Simulation summary

crystal & space group & case & method & remark & result \\
\hline
reaction Pt(MeCp)(CH3)3* → Pt(CH3)3* + (MeCp)* on Pt(111) & - & - & optB88-vdW//rev-vdW-DF2 & this method puts whole depositions too far uphill & energy change of the surface reaction, each species adsorbed on its own -2.19 eV \\
adatom of H on free-standing monolayer WS2 (2H) under 2% biaxial tension & - & - & rev-vdW-DF2 & not checked against measurements & binding energy of the free neutral atom to the sheet (positive if bound) 0.59 eV \\
fluorinated m-HfO$_2$($\bar{1}$11) with 18.3 F/nm² & - & reaction Hf* + 4 F* + 2 Si(CH3)3(OCH3)(g) → Hf vacancy + HfF2(OCH3)2(g) + 2 SiF(CH3)3(g) at a top Hf atom (originally bonded to already come out onto the surface, 6.3 Å from its site, and has 6 F), rebuilt surface structure, A$_{cell}$ = 1.31 nm² & HSE06-D3(BJ)//r2SCAN+rVV10 & r2SCAN+rVV10 missed its lab check on which materials etch; the surface has many rebuilt forms, and lower ones may exist; the surface is metastable, as it has a lower form & energy change of the overall reaction per etched atom 2.34 eV \\
H-passivated Si(111), one H per top Si & - & reaction Si-H* + MoO2Cl2 → Si-MoO2Cl* + HCl (ligand exchange on a hydrogen-ended surface), 1.15 nm² surface cell & r2SCAN+rVV10 & not checked against measurements & E$_{ads}$ before reaction (negative = bound) -0.30 eV; energy of the separated products relative to the separated reactants 0.68 eV; pre-desorption reaction energy, from separated reactants to adsorbed products 0.44 eV; E$_{des}$ of the gaseous product 0.24 eV \\
gas-phase reaction Bi(NEt2)3 → Bi(NEt2)2 + NEt2 & - & - & ωB97M(2)//PBE0-D3(BJ) & not checked against measurements & bond dissociation enthalpy at 298 K 194.2 kJ/mol \\
reaction Rh(cod)(Cp)* → Rh(Cp)* + cod* on Rh(211) & - & cod: 1,5-cyclooctadiene & r2SCAN+rVV10//rev-vdW-DF2 & this method puts whole depositions too far uphill; the slab's lower magnetic state isn't used & energy change of the surface reaction, each species adsorbed on its own -1.62 eV \\
hydroxyl-covered (0001) face of alpha-Al$_2$O$_3$ with 15.3 bridged OH groups/nm² & - & band of the bend of OH bonded to two Al (mixed with the bend of OH bonded to two Al and Mo; the 2nd highest in wavenumber of 4 such; 5 modes per cell) at the reacting site after the step O-H* + O-MoF5* → (O)2MoF4* + HF (earlier: MoF6 binds at O-H and loses F as HF), cell area 1.4 nm² & PBEsol & not checked against measurements; the product may have lower forms; rough, from few k-points & absolute IR intensity A per cell (E ∥ surface, both directions summed) 810 km/mol \\
H interstitial defect in amorphous InGaZnO$_4$ & - & mean over 13 sites with 1 In + 1 Zn around the site, Fermi level at the conduction band minimum, against ½H2 & HSE06 & a learned potential made the glass; not checked against measurements & E$_{form}$ at charge -1 (only hydride sites included at charge -1) 1.00 eV \\
[AlI(CH$_3$CH(CH$_2$)CH$_3$)2] adsorbed on Al$_3$Ti(110) terminated by a layer of Al atoms & - & - & detailed balance with unit sticking on optB88-vdW//rev-vdW-DF2 & the same calculation in rev-vdW-DF2 missed its lab check on binding energies; some starts fell apart, so it may be short-lived & log10 of the rate constant for desorption in s⁻¹ at 200 °C 3.6; log10 of the rate constant for desorption in s⁻¹ at 300 °C 6.2; log10 of the rate constant for desorption in s⁻¹ at 400 °C 8.0 \\
post-reaction complex of the ligand exchange InF$_3$ + Al(CH$_3$)$_3$ → In(CH$_3$)F$_2$ + Al(CH$_3$)$_2$F in the gas phase & - & 2S+1 = 1 & PW6B95-D3(BJ)//ωB97X-D3(BJ) & not checked against measurements & ΔH(298 K) relative to separated reactants -362.3 kJ/mol \\
NH$_2$/NH-terminated amorphous Si$_3$N$_4$ (4.3 NH$_2$/nm², 4.3 NH/nm²) & - & MoCl5 adsorbed on a full inhibitor layer of 1,2-ethanedithiol (bound by ethanedithiol + NH2* → C2H5S2* + NH3; 3.4 per nm²), 1.16 nm² supercell, gas pressure 10 Pa & transition-state theory on optB88-vdW//r2SCAN+rVV10 & not checked against measurements; one patch of a glass that a learned potential made; the reference layer relaxed to a lower form; the slab has a lower form; with estimated vibrations & lg θ$_{eq}$ for molecular adsorption at 400 °C, with no reactions considered -5.2 \\
product complex of the gas-phase reaction Al(CH3CH(CH3)O)(CH3)2 + Si(OH)(CH3)(OSiH3)2 → Al(OSi(CH3)(OSiH3)2)(CH3)2 + CH3CH(CH3)OH & - & singlet; second reactant: a molecular model of a silanol beside a methyl; surface modeled: a low-k organosilicate & r2SCAN-D4//ωB97X-D3(BJ) & not checked against measurements & ΔH(298 K) relative to separated reactants -150.7 kJ/mol \\
Cl/Ge(100)-(2×1) with Cl-Ge-Ge-Cl dimers & - & etch step (*Ge)2(*GeCl)GeCl + H2O(g) + H2O(g) → (*Ge)2(*GeCl)Ge(OH) + HCl(g) + H2O(g) (H2O replacing Cl, with a second H2O as the proton's relay), 1.28 nm² surface cell & r2SCAN+rVV10 & not checked against measurements & pre-reaction coadsorption energy of the two molecules (negative values indicate binding) -1.12 eV; ΔE$_{rxn}$ with reactants and products at infinite separation 0.54 eV; energy change on forming the adsorbed products from the separated reactants -0.32 eV; ΔE for desorbing both volatile reaction products 0.86 eV \\
the reaction NbBr2* → NbBr* + Br* on Si-terminated NbSi2(10-12) & - & - & harmonic transition-state theory on RPBE//rev-vdW-DF2 & - & lg(k$_{rev}$/s⁻¹) at 300 °C, site-normalised, unit coverages 7.8 \\
CH$_3$CH$_2$CHCH$_2$/Ru(10$\bar{1}$1) adsorption system & - & - & r2SCAN+rVV10//rev-vdW-DF2 & the same calculation in rev-vdW-DF2 missed its lab check & adsorption energy, with more negative values meaning stronger binding -2.06 eV; formation energy with CH$_4$(g) and H$_2$(g) as reference states 1.83 eV \\
gas-phase reaction YCp2F → YCp2 + F & - & - & PBE0-D3(BJ) & - & Y-F bond distance to the departing ligand in the reactant complex 2.009 Å; summed Wiberg-Mayer bond order to the departing ligand 0.76; relaxed force constant of the breaking bond 271 N/m; Bader charge of the leaving ligand in the reactant -0.79 e; electronic dissociation energy to frozen fragments 651 kJ/mol \\
amorphous SiO$_2$ surface bearing 4.1 OH groups per nm² & - & reaction O-[C4H12NSi]* + Ru(dmpd)2 → O-Ru(dmpd)* + [C4H12NSi]dmpd (Ru(dmpd)2 = bis(2,4-dimethylpentadienyl)ruthenium) at a full inhibitor layer of bis(dimethylamino)dimethylsilane (bound by SiMe2(NMe2)2 + H* → SiC4H12N* + C2H7N; 2.1 per nm²), 1.45 nm² supercell, gas pressure 10 Pa & transition-state theory on optB88-vdW//r2SCAN+rVV10 & not checked against measurements; a higher saddle may lie on the way; a spectator ligand has slipped on or left its metal; one patch of a glass that a learned potential made; the slab has a lower form; with estimated vibrations & decadic logarithm of the rate coefficient in s⁻¹ for reaction out of the adsorbed state at 250 °C -29.5 \\
sinoite (Si$_2$N$_2$O) & - & Fe substitutional on Si ($\mathrm{Fe_{Si}}$), charge -1, spin 5/2, about C1 symmetry, nucleus: Si with 1 O at 1.58 Å and 3 N at 1.73 to 1.74 Å, 3.18 Å from the atom with the most spin & r2SCAN on HSE06 geometries & the isotropic part lacks core polarization & ²⁹Si isotropic hf coupling (A$_{xx}$ + A$_{yy}$ + A$_{zz}$)/3 -5.68 MHz; anisotropic HF interaction constant b for ²⁹Si (defined by A∥ = a + 2b) -0.77 MHz \\
Cu & Fm$\bar{3}$m, No. 225 & cleavage along a (111) plane doped with Cr at Cu sites, 1 Cr per 4 primitive in-plane unit cells (planar density 4.52 × 10¹⁴ cm⁻²), electrically neutral cell, fracture plane between layers initially 2.06 Å apart & r2SCAN & not checked against measurements & ideal work of separation to form two relaxed surfaces 3.09 J m-2 \\
(001)-oriented monoclinic HfO$_2$ between (001)-oriented TaN electrodes & - & model's 2 Ta atoms bonded to six N and two Ta in the electrode in a stack & PBEsol on r2SCAN geometries & atoms' shifts narrowly missed their lab check; one small model of the interface; the stack has a lower, rebuilt form & mean initial-state Ta 4f binding energy shift relative to the electrode-interior average -0.29 eV; minimum initial-state Ta 4f core-level shift relative to the mean line inside the electrode -0.31 eV; upper end of the range of initial-state Ta 4f XPS shifts relative to the mean line within the electrode -0.26 eV \\
zinc-blende InP & F-43m & interstitial Ni, neutral & PBEsol (partly with r2SCAN force constants) + T-matrix and Boltzmann transport & the same calculation in r2SCAN missed its lab check & concentration of defects at which the phonon thermal conductivity at room temperature falls by 10% 2.3e+18 per cm³; concentration of defects at which the phonon thermal conductivity at room temperature falls by 50% 4.1e+19 per cm³ \\
β-Ga$_2$O$_3$(010) prehydroxylated to 5.8 terminal and 5.8 bridging OH per nm² and then modified by exchanging 8.7 OH per nm² for Br & - & reaction OH(surface) + 1/2 Br2(g) → Br(surface) + 1/2 O2(g) + 1/2 H2(g), 1.37 nm² surface cell & HSE06//r2SCAN+rVV10 & not checked against measurements; a rebuilt layer, which a real surface needn't reach & average reaction energy from zero to this coverage 1.85 eV \\
dissociation of NbF$_2$Cl$_2$⁻ into NbF$_2$Cl and Cl⁻ in the gas phase & - & - & ωB97M-V//ωB97X-D3(BJ) & not checked against measurements; a ground state's spin is unsure & fragmentation energy at 0 K 2.46 eV \\
pseudomorphic Ta/W(110) & - & - & PBEsol & the same calculation in r2SCAN+rVV10 missed its lab check on wetting & energy change per atom on transferring metal from its unstrained bulk to monolayer 1 (negative when it wets) -0.47 eV; energy change per atom on transferring metal from its unstrained bulk to monolayer 2 -0.06 eV; energy change per atom on transferring metal from its unstrained bulk to monolayer 3 0.07 eV; first-monolayer wetting energy per unit area relative to the bulk metal (negative = wetting) -1.06 J m-2; E$_b$ per atom at 1 ML vs. free atoms (positive = bound) 9.40 eV; energy cost per atom of placing the first monolayer in the second layer, with the substrate's top layer above it 0.21 eV \\
Li1 Pd1 & P$\bar{6}$m2, No. 187 & DFT-r2SCAN optimised crystal structure & HSE06 + Boltzmann transport with a constant mean free path & the same calculation in r2SCAN missed its lab check; so anisotropic that a polycrystal's value can lie far from the mean & normal Hall coefficient at 295 K (low field along a, negative for n-type conduction) -2.38 ×10⁻¹⁰ m³/C; low-field ordinary Hall coeff. (295 K, B ∥ c, n-type negative) -1.52 ×10⁻¹⁰ m³/C; ordinary Hall coefficient R$_0$ in the weak-field limit at 295 K, averaged over directions (negative for electron-like carriers) -2.10 ×10⁻¹⁰ m³/C \\
amorphous InGaZnO_x (In/Ga/Zn molar ratio 1/1/4) & - & O vacancy (charge +1; the missing O was bonded to 1 Ga and 2 Zn; nearest metals Ga at 1.7 Å, Zn at 1.9 Å, Zn at 2.8 Å, Ga at 3.3 Å and Zn at 3.4 Å) & r2SCAN & not checked against measurements; a learned potential made the glass; this form is never the stable one in HSE06 & overall ESR hyperfine broadening from In, Ga and H nuclei (standard deviation σ) 50.4 mT; rms width of the whole ESR spectrum from In, Ga and H hyperfine coupling with the dominant nucleus omitted 1.3 mT; spin PR (fraction of the ~160-atom supercell) 0.050 \\
the reaction MoCl4* + SiH3* → MoCl3* + SiH3Cl* on Si-terminated hexagonal MoSi2(10-11) & - & - & r2SCAN+rVV10//rev-vdW-DF2 & this method puts whole depositions too far uphill; the surface itself rearranges & energy change of the surface reaction, each species adsorbed on its own 0.20 eV \\
dissociation of adsorbed CH$_3$C(N)NH$_2$ into adsorbed CH$_3$C(N)NH and H on the Al/Co-terminated CoAl(110) surface & - & - & optB88-vdW//rev-vdW-DF2 & not checked against measurements & energy change of the surface reaction, each species adsorbed on its own -0.31 eV \\
aqueous cleavage of the Si-N bond of Si(NH2)2(OH)-NHSiH3 (a cluster model of silicon nitride) by HO2⁻ (keeping its O-O bond) & - & 3 added explicit waters, c(etchant) = 1 mol/L, along the associative path & PBE0-D3(BJ)/SMD//B3LYP-D4 & this method missed its lab check & G(reactant complex) − G(separated reactants) at 25 °C -6.2 kJ/mol; ΔG‡(TS1) vs. separated reactants (Si–O formation, 25 °C) 45.2 kJ/mol; ΔG for forming the first intermediate, an adduct, from the separate reactants at 25 °C -3.0 kJ/mol; relative free energy at 25 °C of the adduct formed as the second intermediate, with the sum of the isolated reactants set to zero 27.8 kJ/mol; Gibbs free energy of TS3 (Si-N bond cleavage) relative to the separated reactants at 25 °C 45.6 kJ/mol; Gibbs free energy of the product complex relative to the separated reactants at 25 °C -10.6 kJ/mol \\
reaction of [Pt(H$_2$O)$_4$]²⁺ with C$_6$H$_5$N$_3$ in water to give [Pt(C$_6$H$_5$N$_3$)(H$_2$O)$_3$]²⁺ and H$_2$O & - & ligand, in any protonation state: benzotriazole & ωB97M-V/SMD//B3LYP-D4 with 12 explicit outer waters & this method missed its lab check; the method's mean absolute error on like measurements is 1.8 log units & log10 of the association constant at 25 °C 10.9; standard reaction Gibbs energy at 25 °C -62.1 kJ/mol \\
wurtzite GaN & P63mc & In on Ga's site next to a vacancy of N, charge +1, atom: N with 3 Ga at 1.92 to 1.94 Å and 1 In at 2.16 Å, 2.2 Å from the defect & r2SCAN ΔSCF & such values missed their lab check & N 1s binding energy shift with respect to the pristine bulk 0.07 eV; initial-state N 1s binding-energy shift with respect to the pristine crystal 0.21 eV; final-state contribution to the N 1s core-level shift relative to the perfect crystal -0.14 eV \\
8-formula-unit perovskite BaTiO$_3$ cell containing 1 Ca in place of Ti and 1 vacant O site & - & most stable configuration found, fully relaxed, Pm symmetry, pseudocubic a ≤ b ≤ c, clamped single-domain values at 0 K & LDA & the same calculation in r2SCAN+rVV10 missed its lab check; a lower form of the perovskite cell exists; functionals give different space groups; the cell is polar, so this may be a frozen ferroelectric's response & large-signal ε$_r$ (E ∥ a, ±1 MV/cm) 122; field-induced polarization along a at 1 MV/cm 10.75 μC/cm²; W$_{st}$ (1 MV/cm, E ∥ a) 3.94 J/cm³ \\